## defect chalcopyrite ZnGa2Se4 (I-4), (102) surface
r2SCAN+rVV10 results
surface energy σ: 0.67 J m⁻²

## ScRuSn2 (Cmce)
r²SCAN results
ΔHf: -0.35 eV atom⁻¹

## Al24 Mn1 Ti7 (P4/mmm)
r²SCAN results
shear elastic modulus: 97 GPa
Young's modulus: 227 GPa

## Fe6 N1 Pd2 (Fm3̄m)
r²SCAN results
ΔHf: -0.04 eV atom⁻¹

## Bi1 Cs1 Se3 (P1̄), NSP calculation
r²SCAN results
calculated band gap: 1.14 eV

## Cr7Ge (P4/nmm), no spin
r²SCAN results
calculated band gap: 0.00 eV

## Ga1 Ir1 Mg1 O5 (P1̄)
r²SCAN results
calculated band gap: 0.12 eV

## As3 Sc3 Sr1 (C2/m)
r²SCAN results
V/N: 23.6 Å3/atom